Task: estimate the r²SCAN+rVV10 result for Ta2Se (P4/nmm).
Answer: ρ_calc 12.94 g/cm^3, energy above the lowest-energy combination of other phases -4 meV per atom, cohesive energy per atom 7.00 eV per atom and DOS(EF) 0.62 per eV per atom

Q: What does phonons alone in PBEsol, at 300 K give for Sc2BiO (P4/nmm)?
A: The electronic mean free path ℓ at room temperature is 5.1 nm.

Task: estimate the phonons alone in r²SCAN, at 300 K result for Zr5N2 (C2/c).
Answer: electron λ_mfp (300 K, r2SCAN) 3.1 nm

Task: estimate the r²SCAN+U result for gamma-copper molybdate (remark: the magnetic order is undecided).
Answer: maximum local magnetic moment 0.73 μB, net magnetization 0.00 T and FM stabilisation energy against the most favourable competing order -18 meV per magnetic atom

Q: What does r²SCAN, from the Fermi surface give for Sc2IrCd (P4/mmm)?
A: The average unscreened plasma frequency is 4.17 eV.

Task: estimate the HSE06 hybrid DFT result for Cu3PSe3S (Cm).
Answer: volume 20.0 Å3/atom

Task: estimate the r2SCAN meta-GGA result for LiFeSi (P2_1/m).
Answer: ρ_calc 3.71 g/cm^3, energy above the lowest-energy combination of other phases 133 meV per atom, cohesive energy per atom 3.77 eV per atom and DOS(EF) 0.43 per eV per atom

Q: What does TASK give for SrNb6O16 (Amm2)?
A: The computed electronic band gap is 2.64 eV.